Computed values

r2SCAN meta-GGA gives Pd3CuGe2 in Ibam a nearest-neighbour Pd–Ge distance of 2.43 Å and a nearest-neighbour Cu–Ge distance of 2.53 Å.